DFT results

MACE-MPA-0 (machine-learned potential) gives lead aluminum oxide (PbAlO3) (Pm-3m) a longitudinal speed of sound in a polycrystal of 5.154 km/s, a transverse speed of sound in a polycrystal of 2.782 km/s and an elastic Debye temperature of 411.7 K.
DFT (PBEsol) predicts that intermetallic NbCoNi3Ag (R3m) has a longitudinal speed of sound in a polycrystal of 6.122 km/s, a transverse speed of sound in a polycrystal of 3.301 km/s and an elastic Debye temperature of 476.4 K.
DFT (PBEsol) gives SrCaAuO2Cl (P2/m) a longitudinal speed of sound in a polycrystal of 3.964 km/s, a transverse speed of sound in a polycrystal of 1.939 km/s and an elastic Debye temperature of 238.7 K.
DFT (PBEsol) gives barium silver vanadium telluride (BaAgVTe3) (P21/m) a longitudinal speed of sound in a polycrystal of 3.175 km/s, a transverse speed of sound in a polycrystal of 1.729 km/s and an elastic Debye temperature of 190.0 K.
hybrid DFT (HSE06) predicts that cubic strontium stannate (Pm-3m) has a longitudinal speed of sound in a polycrystal of 6.884 km/s, a transverse speed of sound in a polycrystal of 3.975 km/s and an elastic Debye temperature of 553.4 K.
DFT (PBEsol) gives Fe4PdNi7 (P-1) a longitudinal speed of sound in a polycrystal of 5.989 km/s, a transverse speed of sound in a polycrystal of 3.113 km/s and an elastic Debye temperature of 465.2 K.
hybrid DFT (HSE06) predicts that Ca2Pt2SiGe (P21) has a longitudinal speed of sound in a polycrystal of 3.824 km/s, a transverse speed of sound in a polycrystal of 1.479 km/s and an elastic Debye temperature of 178.3 K.
DFT (PBEsol) predicts that Al3PAs2 (Cmc21) has a longitudinal speed of sound in a polycrystal of 6.299 km/s, a transverse speed of sound in a polycrystal of 3.482 km/s and an elastic Debye temperature of 411.6 K.